Simulation summary

With PBE+D3(BJ), we obtain for NbW3S4Te4 (Pm) a volume of 21.1 Å³ per atom. Calculations on the (11-20) surface of CdInAlO4 (R3m) (5.0 Å film) with DFT (PBE) yield a theoretical band gap of 0.91 eV. Calculations on a neutral S antisite on the Sn site in a sheet of tin disulfide (supercell of 36 atoms) with DFT (r2SCAN) yield a theoretical widest gap near the Fermi level of 1.701 eV and a theoretical gap between filled and empty levels of 1.701 eV. Calculations on a neutral missing Mg atom (site 1 of 7) in LiMg14Zr (Amm2) (32-atom cell, μi = μi(pure element)) with rev-vdW-DF2 (remark: doubtful: it includes the strain energy of another functional's geometry) yield a formation energy of 0.77 eV.